Simulation summary

We ran DFT-r2SCAN on LuFe₂ [P6₃/mmc] and found that its site moments (Lu) is -0.45 μB.

We ran r2SCAN+U+rVV10 on Ag₅NiCl₁₂ [C2/m] and found that its site moments (Ni) is 1.67 μB.

When CaLaMn₂O₆ [Pmn2₁] is calculated with r2SCAN+U, the site moments (Mn) is 3.12 μB. In experiments on La0.5Ca0.5MnO3 (alloy, Pnma), the ordered moment is 4.16 μB (for Mn, 9 K, kinetically arrested ferromagnetic phase, field-cooled in 7 T, neutron diffraction).

We ran r2SCAN+rVV10 on C₃₆H₃₄CoN₂O₆ [P1̄] and found that its site moments (Co) is 2.57 μB.

We ran DFT-r2SCAN on AlB2-type GdB₂ and found that its site moments (Gd) is 7.09 μB.

When YMnRuGe2 [I-4m2] is calculated with DFT-r2SCAN, the site moments (Y) is -0.10 μB, the site moments (Mn) is 3.26 μB, the site moments (Ru) is -0.07 μB and the site moments (Ge) is -0.06 μB.

When La3BiN [P63/mmc] is calculated with r2SCAN+rVV10, the site moments (La) is 0.05 μB.

When Ti2Fe4GaAl [P4/mmm] is calculated with DFT-r2SCAN, the site moments (Al) is -0.03 μB.

We ran DFT-r2SCAN on ThPaO₄ [R3̄m] and found that its site moments (Pa) is 0.72 μB.

We ran DFT-r2SCAN on SrCo₄Al₈ [I4/mmm] and found that its site moments (Co) is 1.23 μB.

When CaMg2Ni9 [R-3m] is calculated with DFT-r2SCAN, the site moments (Ca) is -0.04 μB.

When AmCm₃Zr₄O₁₄ [R3̄m] is calculated with DFT-r2SCAN, the site moments (Am) is -5.40 μB.

When Mn2Ti2O7 [C2/m] is calculated with r2SCAN+U, the site moments (Mn) is 3.45 μB and the site moments (Ti) is 0.04 μB.

When MgTi₂(PO₄)₃ [R3̄c] is calculated with r2SCAN+U, the site moments (Ti) is 0.37 μB.

We ran DFT-r2SCAN on Sr4Ce3PaN8 [R-3m] and found that its site moments (Ce) is 0.31 μB.

We ran DFT-r2SCAN on Fe₄PdPt [F4̄3m] and found that its site moments (Fe) is 2.91 μB, its site moments (Pd) is 0.33 μB and its site moments (Pt) is 0.40 μB.

We ran DFT-r2SCAN on Sc₂Ir₂O₇ [Fd3̄m] and found that its site moments (Ir) is 0.49 μB.

We ran r2SCAN+rVV10 on Na₃Sr₂EuSb₂As [Amm2] and found that its site moments (Eu) is 6.91 μB.

When Ra₂GdNbO₆ [Fm3̄m] is calculated with DFT-r2SCAN, the site moments (Gd) is 6.84 μB.

We ran r2SCAN+rVV10 on Rb₃LaPu₂S₆ [C2/m] and found that its site moments (Pu) is 4.74 μB.

We ran DFT-r2SCAN on ThCoGe [Cmcm] and found that its site moments (Th) is -0.10 μB, its site moments (Co) is 0.98 μB and its site moments (Ge) is 0.04 μB.

When KCeTiO4 [P4/nmm] is calculated with r2SCAN+U, the site moments (Ce) is 0.93 μB.

When Sc₆NiRu₂ [Fmmm] is calculated with DFT-r2SCAN, the site moments (Ni) is 0.70 μB and the site moments (Ru) is 0.16 μB.

We ran DFT-r2SCAN on YbMo₆S₈ [R3̄] and found that its site moments (Yb) is 0.36 μB. In experiments on it, the ordered moment is 1.7 μB (Chevrel phase, for Yb, on Yb3+ ions only, about half of the Yb, Mössbauer spectroscopy).